Simulation summary

Calculations on NiF3 (Pm-3m, No. 221) (at the lattice parameters of TiF3) with MACE-MPA-0 (machine-learned potential) yield a ν_VRH of 0.184, a polycrystalline longitudinal sound velocity of 5.497 km/s, a transverse elastic wave velocity in the polycrystal of 3.420 km/s and an elastic-constant Debye temperature TD of 449.9 K.
With r2SCAN meta-GGA, we obtain for SbNi8CuSn2 (P3m1, No. 156) a DOS near EF (about ±0.4 eV) of 0.679 states/eV per atom.
Calculations on CdFeSi5 (Ama2, No. 40) with DFT-LDA yield a DOS near EF (about ±0.4 eV) of 0.493 states/eV per atom.
With HSE06 hybrid DFT, we obtain for PbS (Amm2, No. 38) ((001) plane strained biaxially by +1%) a theoretical direct gap Eg,dir of 1.227 eV, a strain energy of 0.226 meV atom⁻¹ and an avg. in-plane stress (+ = tension) of 0.226 GPa. Experimentally, unstrained PbS (rocksalt, Fm-3m) has a smallest direct gap of 0.41 eV (300 K).
With BEEF-vdW, we obtain for Ni2Fe7 (P-3m1, No. 164) a DOS near EF (about ±0.2 eV) of 1.081 states/eV per atom, a spin polarization near EF of -72.63 % and a maximum spin magnetic moment on a single atom of 2.647 μB.
Calculations on FeCuBr2I2 (P1, No. 1) with mTASK yield a maximum spin magnetic moment on a single atom of 3.949 μB.
Calculations on KHg2Cl5 (Immm) with DFT (PBEsol) yield an average electron effective mass of 0.28 m₀.
With r2SCAN meta-GGA, we obtain for TaNbPb2O6 (P4/mmm, No. 123) (at 12 GPa) a V/N of 12.7 A^3/atom.